{"formula": "MgAu5Bi", "sg": "No. 123", "case": "neutral gold self-interstitial, supercell of 28 atoms", "xc": "r²SCAN", "maximum host-atom displacement [Å]": 0.193}
{"formula": "Mg2STe", "sg": "No. 160", "case": "neutral copper interstitial defect, supercell of 64 atoms", "xc": "r²SCAN", "maximum host-atom displacement [Å]": 0.103}
{"formula": "hcp magnesium", "sg": "No. 194", "case": "neutral hydrogen interstitial defect, supercell of 36 atoms", "xc": "r²SCAN", "maximum host-atom displacement [Å]": 0.075}
{"formula": "Zr2MnPt9", "sg": "No. 123", "case": "neutral carbon interstitial defect, supercell of 24 atoms", "xc": "r²SCAN", "maximum host-atom displacement [Å]": 0.279}